DFT results

According to r2SCAN, SnGaZr4N2 [P-6m2] has a Zr 4d PDOS per atom integrated over occupied states of 2.8, a normalized first moment of the occupied Zr 4d projected density of states about EF of -2.97 eV, a Ga 4s PDOS per atom integrated over occupied states of 1.2, a normalized first moment of the occupied Ga 4s projected density of states about EF of -6.19 eV, a Ga 4p PDOS per atom integrated over occupied states of 2.2 and a normalized first moment of the occupied Ga 4p projected density of states about EF of -2.38 eV.
According to r2SCAN, Nb6Ir7Al16 [Fm-3m] has a Nb 4d PDOS per atom integrated over occupied states of 4.2, a normalized first moment of the occupied Nb 4d projected density of states about EF of -2.26 eV, an Ir 5d PDOS per atom integrated over occupied states of 8.2, a normalized first moment of the occupied Ir 5d projected density of states about EF of -3.68 eV, an Al 3p PDOS per atom integrated over occupied states of 2.2 and a normalized first moment of the occupied Al 3p projected density of states about EF of -4.25 eV.
At the r2SCAN level, CuCaP2O7 [P2_1/c] shows a Cu 3d PDOS per atom integrated over occupied states of 9.2, a Cu 3d-band center vs. VBM (occupied states) of -1.94 eV, a P 3p PDOS per atom integrated over occupied states of 1.1, a P 3p-band center vs. VBM (occupied states) of -6.14 eV, an O 2p PDOS per atom integrated over occupied states of 5.1 and an O 2p-band center vs. VBM (occupied states) of -3.77 eV.
At the r2SCAN+rVV10 level, C13H20ClGaN2O2 [P-1] shows a Ga 4p PDOS per atom integrated over occupied states of 0.9, a Ga 4p-band center vs. VBM (occupied states) of -4.79 eV, a C 2p PDOS per atom integrated over occupied states of 2.8, a C 2p-band center vs. VBM (occupied states) of -5.05 eV, an O 2p PDOS per atom integrated over occupied states of 4.7 and an O 2p-band center vs. VBM (occupied states) of -3.90 eV.
According to r2SCAN, Al5Ag3 [Amm2] has an Ag 4d PDOS per atom integrated over occupied states of 9.7, a normalized first moment of the occupied Ag 4d projected density of states about EF of -5.92 eV, an Al 3p PDOS per atom integrated over occupied states of 2.3 and a normalized first moment of the occupied Al 3p projected density of states about EF of -4.37 eV.
According to r2SCAN, PtRhFe2 [Pmmm] has a Fe 3d PDOS per atom integrated over occupied states of 6.4, a normalized first moment of the occupied Fe 3d projected density of states about EF of -3.79 eV, a Rh 4d PDOS per atom integrated over occupied states of 8.4, a normalized first moment of the occupied Rh 4d projected density of states about EF of -2.97 eV, a Pt 5d PDOS per atom integrated over occupied states of 9.0 and a normalized first moment of the occupied Pt 5d projected density of states about EF of -4.07 eV.
At the r2SCAN level, BiAlPd6 [P4/mmm] shows a Bi 6p PDOS per atom integrated over occupied states of 2.9 and a normalized first moment of the occupied Bi 6p projected density of states about EF of -4.61 eV.
According to r2SCAN, PtCeSr2O6 [C2/m] has a Ce 5d PDOS per atom integrated over occupied states of 1.6, a Ce 5d-band center vs. VBM (occupied states) of -3.55 eV, a Ce 4f PDOS per atom integrated over occupied states of 1.0, a Ce 4f-band center vs. VBM (occupied states) of -1.96 eV, a Pt 5d PDOS per atom integrated over occupied states of 7.5 and a Pt 5d-band center vs. VBM (occupied states) of -3.62 eV.
At the r2SCAN level, LuEuSi4N7 [P6_3mc] shows a Eu 5d PDOS per atom integrated over occupied states of 0.9, a Eu 5d-band center vs. VBM (occupied states) of -4.83 eV, a Eu 4f PDOS per atom integrated over occupied states of 7.0, a Eu 4f-band center vs. VBM (occupied states) of -0.16 eV, a Lu 5d PDOS per atom integrated over occupied states of 1.3 and a Lu 5d-band center vs. VBM (occupied states) of -5.74 eV.
According to r2SCAN, Ti8CN2 [C2/m] has a Ti 3d PDOS per atom integrated over occupied states of 2.8, a normalized first moment of the occupied Ti 3d projected density of states about EF of -1.57 eV, a C 2p PDOS per atom integrated over occupied states of 3.4, a normalized first moment of the occupied C 2p projected density of states about EF of -3.40 eV, a N 2p PDOS per atom integrated over occupied states of 4.2 and a normalized first moment of the occupied N 2p projected density of states about EF of -4.94 eV.
At the r2SCAN+U level, NpCd2CuO6 [C2/m] shows a Np 5f PDOS per atom integrated over occupied states of 3.6, a Np 5f-band center vs. VBM (occupied states) of -1.74 eV, an O 2p PDOS per atom integrated over occupied states of 4.8 and an O 2p-band center vs. VBM (occupied states) of -2.79 eV.
According to r2SCAN, Mn9Ti2Zr [C2/m] has a Zr 4d PDOS per atom integrated over occupied states of 3.3, a normalized first moment of the occupied Zr 4d projected density of states about EF of -1.88 eV, a Ti 3d PDOS per atom integrated over occupied states of 2.9, a normalized first moment of the occupied Ti 3d projected density of states about EF of -1.40 eV, a Mn 3d PDOS per atom integrated over occupied states of 5.7 and a normalized first moment of the occupied Mn 3d projected density of states about EF of -2.87 eV.
At the r2SCAN level, Pd7SnAs2Te2 [I4/mmm] shows a Pd 4d PDOS per atom integrated over occupied states of 9.2, a normalized first moment of the occupied Pd 4d projected density of states about EF of -3.50 eV, a Sn 5s PDOS per atom integrated over occupied states of 1.4, a normalized first moment of the occupied Sn 5s projected density of states about EF of -7.99 eV, a Sn 5p PDOS per atom integrated over occupied states of 2.6 and a normalized first moment of the occupied Sn 5p projected density of states about EF of -4.38 eV.
According to r2SCAN, In5Pt2La4 [P2/m] has a La 5d PDOS per atom integrated over occupied states of 2.1, a normalized first moment of the occupied La 5d projected density of states about EF of -2.38 eV, a La 4f PDOS per atom integrated over occupied states of 0.2, a normalized first moment of the occupied La 4f projected density of states about EF of -1.80 eV, a Pt 5d PDOS per atom integrated over occupied states of 8.9 and a normalized first moment of the occupied Pt 5d projected density of states about EF of -3.45 eV.
According to r2SCAN, La2MgIr4Ge3 [P-4m2] has a La 5d PDOS per atom integrated over occupied states of 2.1, a normalized first moment of the occupied La 5d projected density of states about EF of -2.96 eV, a La 4f PDOS per atom integrated over occupied states of 0.2, a normalized first moment of the occupied La 4f projected density of states about EF of -2.10 eV, an Ir 5d PDOS per atom integrated over occupied states of 8.2 and a normalized first moment of the occupied Ir 5d projected density of states about EF of -2.87 eV.
According to r2SCAN, Al2Ga3Ag [C2/m] has an Ag 4d PDOS per atom integrated over occupied states of 9.7, a normalized first moment of the occupied Ag 4d projected density of states about EF of -5.61 eV, a Ga 4s PDOS per atom integrated over occupied states of 1.2, a normalized first moment of the occupied Ga 4s projected density of states about EF of -5.66 eV, a Ga 4p PDOS per atom integrated over occupied states of 2.0 and a normalized first moment of the occupied Ga 4p projected density of states about EF of -4.24 eV.
According to r2SCAN, Ga2AuTi [Cmcm] has a Ga 4p PDOS per atom integrated over occupied states of 2.3 and a normalized first moment of the occupied Ga 4p projected density of states about EF of -3.98 eV.
At the r2SCAN level, Pb2O3 [Pmn2_1] shows a Pb 6s PDOS per atom integrated over occupied states of 1.4, a Pb 6s-band center vs. VBM (occupied states) of -6.48 eV, a Pb 6p PDOS per atom integrated over occupied states of 1.0, a Pb 6p-band center vs. VBM (occupied states) of -3.38 eV, an O 2p PDOS per atom integrated over occupied states of 4.9 and an O 2p-band center vs. VBM (occupied states) of -2.43 eV.
At the r2SCAN+rVV10 level, RhTl3Cl7 [Cm] shows a Tl 6s PDOS per atom integrated over occupied states of 1.8, a normalized first moment of the occupied Tl 6s projected density of states about EF of -3.68 eV, a Tl 6p PDOS per atom integrated over occupied states of 0.9, a Rh 4d PDOS per atom integrated over occupied states of 7.5, a normalized first moment of the occupied Rh 4d projected density of states about EF of -2.76 eV and a Cl 3p PDOS per atom integrated over occupied states of 5.3.
At the r2SCAN level, Al9Cu3Ca2 [C2/c] shows a Cu 3d PDOS per atom integrated over occupied states of 9.7, a normalized first moment of the occupied Cu 3d projected density of states about EF of -4.43 eV, an Al 3p PDOS per atom integrated over occupied states of 2.4 and a normalized first moment of the occupied Al 3p projected density of states about EF of -4.00 eV.
According to r2SCAN, FeMn2Zr3 [P4/mmm] has a Zr 4d PDOS per atom integrated over occupied states of 3.2, a normalized first moment of the occupied Zr 4d projected density of states about EF of -1.95 eV, a Mn 3d PDOS per atom integrated over occupied states of 5.6, a normalized first moment of the occupied Mn 3d projected density of states about EF of -2.77 eV, a Fe 3d PDOS per atom integrated over occupied states of 6.9 and a normalized first moment of the occupied Fe 3d projected density of states about EF of -1.73 eV.
At the r2SCAN level, VB3 [Amm2] shows a V 3d PDOS per atom integrated over occupied states of 3.9, a normalized first moment of the occupied V 3d projected density of states about EF of -3.32 eV, a B 2p PDOS per atom integrated over occupied states of 2.5 and a normalized first moment of the occupied B 2p projected density of states about EF of -6.33 eV.
According to r2SCAN, TiHfAs2 [P6_3mc] has a Hf 5d PDOS per atom integrated over occupied states of 3.1, a Ti 3d PDOS per atom integrated over occupied states of 2.9, a normalized first moment of the occupied Ti 3d projected density of states about EF of -2.50 eV, an As 4s PDOS per atom integrated over occupied states of 1.5, a normalized first moment of the occupied As 4s projected density of states about EF of -11.88 eV and an As 4p PDOS per atom integrated over occupied states of 3.8.
At the r2SCAN+rVV10 level, MoSb [P4/nmm] shows a Mo 4d PDOS per atom integrated over occupied states of 5.3, a normalized first moment of the occupied Mo 4d projected density of states about EF of -2.77 eV, a Sb 5s PDOS per atom integrated over occupied states of 1.7, a normalized first moment of the occupied Sb 5s projected density of states about EF of -9.20 eV, a Sb 5p PDOS per atom integrated over occupied states of 3.1 and a normalized first moment of the occupied Sb 5p projected density of states about EF of -3.64 eV.